First-principles data

PBEsol on HSE06 geometries predicts that the Al_Zr-V_O associate in monoclinic zirconia [P21/c, #14] (charge +2, spin 1/2, on the O site with 3 Zr at a mean 2.09 Å, about C1 symmetry, nucleus: Zr with 7 O at 2.04 to 2.30 Å, 4.35 Å from the atom with the most spin) (remark: the isotropic part is numerically unsure by about 3 MHz; the isotropic part lacks core polarization) has an isotropic hyperfine parameter a for zirconium-91 of -6.23 MHz.